DFT results

At the MACE-MPA-0 (machine-learned potential) level, AlGa₃Co₄ in No. 166 shows an E_form of -0.37 eV atom⁻¹.
At the PET-OMat-S (machine-learned potential) level, Ti4AlGeC2 in P-6m2 shows an E_form of -0.79 eV atom⁻¹.
At the RPA@r2SCAN level, BaTiO3 in Amm2 shows an E_form of -3.37 eV atom⁻¹. In the lab, BaTiO3 (P4mm) shows a formation enthalpy of -1659.8 kJ/mol (298 K).
At the DFT (LDA) level, MgCaSb in No. 139 (remark: doubtful: it includes the strain energy of another functional's geometry) shows an E_form of -0.80 eV atom⁻¹.
According to DFT-PBEsol, Sn₂SiGe₂ in No. 8 has an E_form of 0.08 eV atom⁻¹.
According to DFT-HSE06, Ca2ScBiO6 in Fm-3m has an E_form of -2.36 eV atom⁻¹.
At the DFT-PBEsol level, Pb3SnSe4 in R-3m shows an E_form of -0.52 eV atom⁻¹.
According to RPA@r2SCAN, MoNiH₆ in No. 166 has an E_form of 0.47 eV atom⁻¹.